{"compound": "near-interfacial H_i defect in a heterostructure of a-Al₂O₃ on bixbyite In₂O₃(001)", "system": "0.4 Å into the amorphous Al2O3 from interface 2, bonded to 1 O at charge +1, bonded to 1 In at charge -1", "method": "HSE06 hybrid DFT", "remark": "one site in one model", "net spin moment, q = -1 [Bohr magnetons]": 0.00, "shortest bond length of the H atom, to In, charge state -1 [Å]": 1.696, "IAO charge on the hydrogen atom (q = -1) [e]": -0.20}